Computed values

Calculations on YWN3 [R3c] with DFT-HSE06 yield a calculated bandgap energy of 2.51 eV.

With DFT-r2SCAN, we obtain for LaAgBiSb [P4/nmm] a ρ_calc of 8.61 g/cm³, a signed distance to the hull of all other phases (positive above) of -28 meV atom⁻¹, a cohesive energy (E_coh) of 3.70 eV/atom and a total DOS at the Fermi energy of 0.22 per eV per atom.